{"compound": "rubidium lithium molybdate (RbLiMoO₄)", "space_group": "No. 9", "system": "zinc substituting for lithium (ZnLi), 1 in every 4 substituted", "method": "r²SCAN", "energy of substitution [eV]": 3.29}
{"compound": "α-AgGaO2", "space_group": "R-3m", "system": "Au substituting for Ga, 1 in 7", "method": "GGA-PBEsol", "energy of substitution [eV]": 6.11}